Formula	Case	Functional	Remark	Quadrupole coupling C_Q of ¹¹⁵In [MHz]
a-InGaO (In:Ga = 2:1)	In atom (bonded to 6 O; 3.14 Å from the defect) at interstitial H (charge +1; as a hydroxyl; nearest metals Ga at 2.5 Å, In at 2.7 Å, In at 2.8 Å, Ga at 3.1 Å and In at 3.1 Å)	LAK on r2SCAN geometries	such values missed their lab check, which had only other elements; a learned potential made the glass; includes a lasting rearrangement of the glass	312